With r2SCAN+rVV10, we obtain for IrO2 (110) (P42/mnm) grown on Bi2Te2Se (0001) (R-3m) (remark: this method failed a lab check: work of separation) a work of separation of 0.720 J/m².
With r2SCAN+rVV10 with HSE06 band edges, we obtain for SrMg2N2 (0001) (P-3m1) on a WSe2 (0001) (P63/mmc) substrate a valence offset (film less substrate) of 0.379 eV and a conduction offset (film less substrate) of 1.91 eV.
With r2SCAN+rVV10 with HSE06 band edges, we obtain for a BiOBr/SnS2 van der Waals heterostructure (remark: this method failed a lab check: barrier for holes) a hole barrier from the lower sheet into the upper of 0.569 eV.
Calculations on LaCuOS (102) (P4/nmm) grown on SrTiO3 (100) (Pm-3m) with r2SCAN+rVV10 yield a work of separation of 1.48 J/m², a shortest distance across of 1.94 Å and an interface dipole of -0.688 eV.
Calculations on AuSn (10-11) (P63/mmc) deposited on KPrTe2 (10-14) (R-3m) with r2SCAN+rVV10 with HSE06 band edges (remark: this method failed a lab check: a barrier's change between two metals on one substrate; 4f levels left out) yield an electron barrier of 0.578 eV and a hole barrier of 1.02 eV.
Calculations on CsCl-type GaRu with r2SCAN yield a net moment of 0.00 μB/atom.
Calculations on a WTeSe/Mo0.5W0.5S2 van der Waals heterostructure with HSE06 with r2SCAN's spin-orbit shift yield a calculated lower sheet's gap of 2.05 eV and a calculated upper sheet's gap of 1.49 eV.
With r2SCAN+rVV10, we obtain for Hf (0001) (P63/mmc) grown on YIr2 (111) (Fd-3m) a work of separation of 4.19 J/m², a shortest distance across of 2.66 Å and a contact potential of 1.23 eV.
Calculations on AlAs/GaAs on Al0.3125Ga0.6875As(001) with HSE06+SOC yield an electron barrier from the first layer into the second of -0.0935 eV, a hole barrier from the first layer into the second of -0.593 eV, a calculated first layer's gap of 1.98 eV and a calculated second layer's gap of 1.29 eV. In the lab, the interface of AlAs with GaAs shows a valence band offset of 0.45 eV (in size, p-p heterojunction, charge transport analysis). In the lab, the interface of GaAs with AlAs shows a conduction band offset of 0.29 eV (AlAs's edge is the higher, 300 K).
Calculations on ScPd3 (110) (Pm-3m) grown on SrMg2As2 (0001) (P-3m1) with r2SCAN+rVV10 (remark: this method failed a lab check: work of separation) yield a work of separation of 2.40 J/m².
With r2SCAN+rVV10, we obtain for La2Hf2O7 (110) (Fd-3m) grown on LiTaO3 (11-20) (R3c) a work of separation of 1.44 J/m², a shortest distance across of 1.91 Å and an interface dipole of -0.834 eV.
Calculations on Mg2Si (111) (Fm-3m) on a CaI2 (0001) (P-3m1) substrate with r2SCAN+rVV10 with HSE06 band edges yield a valence offset (film less substrate) of 3.76 eV and a conduction offset (film less substrate) of 0.0153 eV.
With r2SCAN+rVV10, we obtain for MnTe (0001) (P63/mmc) grown on P (010) (Cmce) a work of separation of 0.220 J/m², a shortest distance across of 3.57 Å and an interface dipole of 0.0739 eV.
Calculations on Pnma Cr3C(010) on Im-3m W(110) with r2SCAN+rVV10 yield a work of separation of 6.52 J/m², a shortest distance across of 2.44 Å and a contact potential of -0.716 eV.
With r2SCAN+rVV10, we obtain for the Sc2O3 (110) (bixbyite structure)–Pt (001) interface a spacing of 2.08 Å.
With r2SCAN+rVV10, we obtain for WO3 (001) (P4/nmm) grown on Na2O (110) (Fm-3m) a work of separation of 0.433 J/m², a shortest distance across of 2.23 Å and an interface dipole of 2.00 eV.
With r2SCAN+rVV10, we obtain for BaBiO3 (111) (C2/m) grown on GaN (110) (F-43m) a work of separation of 1.41 J/m², a shortest distance across of 1.90 Å and an interface dipole of -1.26 eV.
With r2SCAN+rVV10, we obtain for CaWO4 (001) (I41/a) grown on TaON (100) (P21/c) a work of separation of 1.74 J/m², a shortest distance across of 2.19 Å and an interface dipole of -1.42 eV.
Calculations on Si3N4 (11-20) (P63/m) on a PbS (110) (Fm-3m) substrate, lattice match 3 with r2SCAN+rVV10 with HSE06 band edges yield a valence offset (film less substrate) of -3.02 eV and a conduction offset (film less substrate) of 2.33 eV.
Calculations on a GeH/MoS2 van der Waals heterostructure with HSE06 with r2SCAN's spin-orbit shift yield a calculated lower sheet's gap of 2.07 eV and a calculated upper sheet's gap of 1.95 eV.
With r2SCAN+rVV10, we obtain for MnO2 (100) (P42/mnm) grown on BaSnO3 (100) (Pm-3m) a work of separation of 1.45 J/m², a shortest distance across of 1.92 Å and an interface dipole of 1.78 eV.
Calculations on Os (10-11) (P63/mmc) grown on 6H SiC (10-10) with r2SCAN+rVV10 yield a shortest distance across of 1.97 Å and an interface dipole of 0.342 eV.
Calculations on ZnAl2S4 (100) (Fd-3m) on a TeO3 (01-12) (R-3c) substrate with r2SCAN+rVV10 with HSE06 band edges yield a valence offset (film less substrate) of 2.55 eV and a conduction offset (film less substrate) of 2.82 eV.
Calculations on La2ZnO4 (Cmce) with r2SCAN yield a net moment of 0.00 μB/atom.